DFT results

Calculations on TaMnFeAl (F$\bar{4}$3m) with DFT (r2SCAN) yield a Ta-projected spin moment magnitude from a calculation with spin-orbit coupling of 0.56 μ_B, a Mn-projected spin moment magnitude from a calculation with spin-orbit coupling of 3.31 μ_B, a Fe-projected spin moment magnitude from a calculation with spin-orbit coupling of 2.53 μ_B and a total spin moment M$_{spin}$ with spin–orbit coupling (SOC) of 4.89 μB per formula unit.
Calculations on AuCoZn₅ (P4/mmm, tetragonal) with DFT (r2SCAN) yield a Co-projected spin moment magnitude from a calculation with spin-orbit coupling of 1.50 μ_B.
With DFT (r2SCAN), we obtain for Li$_4$PbCu$_3$F$_{12}$ (Im$\bar{3}$) a Cu-projected spin moment magnitude from a calculation with spin-orbit coupling of 0.76 μ_B and a total spin moment M$_{spin}$ with spin–orbit coupling (SOC) of 3.00 μB per formula unit.
With r²SCAN+U, we obtain for Bi$_2$CuO$_4$ (I4cm) a Cu-projected spin moment magnitude from a calculation with spin-orbit coupling of 0.63 μ_B.
Calculations on Li$_2$AgUCl$_8$ (P$\bar{1}$) with r²SCAN+U yield a U-projected spin moment magnitude from a calculation with spin-orbit coupling of 1.02 μ_B and a total spin moment M$_{spin}$ with spin–orbit coupling (SOC) of 0.93 μB per formula unit.
With DFT (r2SCAN), we obtain for Ba$_2$CaCu$_2$HgO$_6$ (Hg1212) a Cu-projected spin moment magnitude from a calculation with spin-orbit coupling of 0.47 μ_B.
With DFT (r2SCAN), we obtain for ScTaCoRu (F$\bar{4}$3m) a Co-projected spin moment magnitude from a calculation with spin-orbit coupling of 1.42 μ_B and a total spin moment M$_{spin}$ with spin–orbit coupling (SOC) of 1.05 μB per formula unit.
Calculations on LiLaAmSbO$_6$ (P$\bar{1}$) with DFT (r2SCAN) yield an Am-projected spin moment magnitude from a calculation with spin-orbit coupling of 5.26 μ_B and a total spin moment M$_{spin}$ with spin–orbit coupling (SOC) of 5.84 μB per formula unit.
Calculations on Fe2Ir3Zn (P4/mmm) with DFT (r2SCAN) yield a Fe-projected spin moment magnitude from a calculation with spin-orbit coupling of 3.44 μ_B and a total spin moment M$_{spin}$ with spin–orbit coupling (SOC) of 9.17 μB per formula unit.
With r²SCAN+rVV10, we obtain for Rb$_2$OsBr$_4$F$_2$ (C2/m) an Os-projected spin moment magnitude from a calculation with spin-orbit coupling of 0.91 μ_B.
Calculations on MnPaAsO$_6$ (P$\bar{3}$1c) with r²SCAN+U yield a Mn-projected spin moment magnitude from a calculation with spin-orbit coupling of 4.34 μ_B.
Calculations on Ti8PdSi2Sb4 (I-42m) with DFT (r2SCAN) yield a Ti-projected spin moment magnitude from a calculation with spin-orbit coupling of 0.30 μ_B.
With DFT (r2SCAN), we obtain for KAcCuO$_3$ (C2/m) a Cu-projected spin moment magnitude from a calculation with spin-orbit coupling of 0.45 μ_B.
Calculations on NaCaPuF$_6$ (P3) with DFT (r2SCAN) yield a Pu-projected spin moment magnitude from a calculation with spin-orbit coupling of 4.29 μ_B.
Calculations on Ni$_2$Rh$_7$Ir$_2$ (P$\bar{1}$) with DFT (r2SCAN) yield a Ni-projected spin moment magnitude from a calculation with spin-orbit coupling of 0.70 μ_B, a Rh-projected spin moment magnitude from a calculation with spin-orbit coupling of 0.18 μ_B and a total spin moment M$_{spin}$ with spin–orbit coupling (SOC) of 2.67 μB per formula unit.
With r²SCAN+U, we obtain for Mg$_2$CrTa$_2$O$_8$ (P$\bar{1}$) a Cr-projected spin moment magnitude from a calculation with spin-orbit coupling of 3.06 μ_B.